| Formula | Symmetry | Case | Functional | Remark | Result | observed |
|---|---|---|---|---|---|---|
| MnCoZn₂ | P4mm | - | SOGGA | - | density of states within about 0.4 eV of the Fermi level 0.741 states/eV per atom; spin polarisation near the Fermi level -14.69 %; largest spin moment on one atom 2.963 μB | - |
| Y₃Pt₂Ni | P4/mmm | - | SG4 | - | computed band gap 0.00 eV | - |
| Ga2SeTe2 | Cm | Bi substituting for Te, 1 in 14 | r²SCAN | - | lattice constant a 7.290 Å; lattice constant b 12.14 Å; lattice constant c 4.159 Å; mean distance from the doped site to its 3 nearest neighbours 2.736 Å; change in volume per atom -0.215 % | - |
| SrCuTeF | P4/nmm | Sb substituting for Te, 1 in 8 | PBEsol+D3(BJ) | doubtful | net spin moment of the cell 0.003 μB; largest spin moment on one atom 0.000 μB | - |
| PtPd₈ | I4/mmm | neutral vacancy on the palladium sublattice (V_{Pd}) (next to 10 Pd and 2 Pt), 27-atom cell, Pd-rich | MACE-MPA-0 (machine-learned potential) | - | formation energy 1.23 eV | - |
| CrFeRh₁₄ | P4/mmm | neutral iron-on-rhodium antisite (Fe_{Rh}) (site 2 of 5), 32-atom cell | r²SCAN+rVV10 | - | density of states within about 0.4 eV of the Fermi level 1.121 states/eV per atom; spin polarisation near the Fermi level 12.88 %; net spin moment of the cell 13.66 μB; largest spin moment on one atom 3.432 μB | - |
| half-Heusler ScPtSn | - | (110)-oriented surface, 9.0 Å film | GGA-PBEsol | - | work function 3.89 eV | - |
| Pd₄BiSe | C2/m | platinum on the palladium site (Pt_{Pd}) (next to 1 Bi, 7 Pd and 3 Se), 1 in 16 | MS-PBEl | - | density of states within about 0.4 eV of the Fermi level 0.498 states/eV per atom | - |
| MgY₂O₄ | Imma | zirconium on the yttrium site (Zr_{Y}) (6-fold site), 1 in 8 | r²SCAN | doubtful | net spin moment of the cell 0.000 μB; largest spin moment on one atom 0.000 μB | - |
| Mo₂N | Pmmn | (100)-oriented surface, 5.7 Å film | r²SCAN | - | work function 4.03 eV | Mo2N (phase not stated): work function 5.33 eV |
| RbSb | P2₁/c | sulfur on the antimony site (S_{Sb}) (8-fold site), 1 in 16 | HSE | - | computed widest gap near the Fermi level 0.759 eV; computed gap between filled and empty levels 0.759 eV; net spin moment of the cell 1 μB; largest spin moment on one atom 0.266 μB | undoped RbSb (phase not stated): band gap 0.88 eV |
| VSn₂ | I4/mcm | (101)-oriented surface, 4.1 Å film | HSEsol | - | density of states within about 0.2 eV of the Fermi level 0.369 states/eV per atom | - |
| Hg₅ZnTe₆ | P3m1 | neutral vacancy on the mercury sublattice (V_{Hg}) (site 5 of 5), 48-atom cell, from the pure elements | DFT-LDA | doubtful: it includes the strain energy of another functional's geometry | formation energy 1.84 eV | - |
| ZrTa2C | Cmmm | - | GGA-PBEsol | - | formation energy -0.45 eV/atom | - |
| CaFe₂Al₃ | Cmcm | neutral vacancy on the calcium sublattice (V_{Ca}), 24-atom cell | HSE12s | - | density of states within about 0.4 eV of the Fermi level 0.332 states/eV per atom; spin polarisation near the Fermi level -0.58 %; net spin moment of the cell 18.93 μB; largest spin moment on one atom 2.803 μB | - |
| BaCaHgBi2 | Cmc21 | (010) surface, 9.3 Å film | HISS+SOC | doubtful: it includes the strain energy of another functional's geometry | surface energy 0.45 J/m2 | - |